Computed values

largely disordered Al3Y gate on a-HfO2, with 7 O/nm² at the interface
functional: r²SCAN with HSE06 band edges
remark: a learned potential made the glass; doubtful
barrier height Φ_Bp: 4.617 eV

AuPt gate on a-HfSiO4
functional: r²SCAN with HSE06 band edges
remark: a learned potential made the glass; doubtful
barrier height Φ_Bp: 3.443 eV

crystalline HfNbC2 gate on a-HfO2, with 2 O/nm² at the interface
functional: r²SCAN with HSE06 band edges
remark: a learned potential made the glass; doubtful
barrier height Φ_Bp: 2.762 eV

crystalline NbN gate on a-HfO2, with 4.5 O/nm² at the interface
functional: r²SCAN with HSE06 band edges
remark: a learned potential made the glass; doubtful
barrier height Φ_Bp: 3.032 eV

Zn3Lu on amorphous HfO2
functional: r²SCAN with HSE06 band edges
remark: a learned potential made the glass; doubtful
barrier height Φ_Bp: 4.428 eV

Ru3Be on amorphous ZrO2
functional: r²SCAN with HSE06 band edges
remark: a learned potential made the glass; doubtful
barrier height Φ_Bp: 3.546 eV

crystalline Mo3YC4 gate on a-ZrO2
functional: r²SCAN with HSE06 band edges
remark: a learned potential made the glass; doubtful
barrier height Φ_Bp: 4.132 eV

crystalline Nb3HfC4 on amorphous HfO2 with 7 O/nm² between them
functional: r²SCAN with HSE06 band edges
remark: a learned potential made the glass; doubtful
barrier height Φ_Bp: 3.902 eV

crystalline HfNb on amorphous HfSiO4 with 4.5 O/nm² between them
functional: r²SCAN with HSE06 band edges
remark: a learned potential made the glass; doubtful
barrier height Φ_Bp: 4.879 eV

BiOBr monolayer supported on RhTe2
functional: r²SCAN+rVV10 with HSE06 band edges
remark: this method failed a lab check: a barrier's change between two contacts, against spectra
barrier height Φ_Bp: 2.856 eV

crystalline Ir gate on a-Al2O3, with 4.5 O/nm² at the interface
functional: r²SCAN with HSE06 band edges
remark: a learned potential made the glass; doubtful
barrier height Φ_Bp: 2.793 eV

crystalline Nb3Cd gate on a-HfO2, with 2 O/nm² at the interface
functional: r²SCAN with HSE06 band edges
remark: a learned potential made the glass; doubtful
barrier height Φ_Bp: 4.171 eV